Simulation summary

| formula | space group | system | functional | cell volume per atom [A^3/atom] |
|---|---|---|---|---|
| HfZrO4 | Cmmm | - | PBE | 13 |
| TaTi3Si4 | Pmmm, orthorhombic | -1% axial strain in the [001] direction | PET-OMat-S (machine-learned potential) | 15 |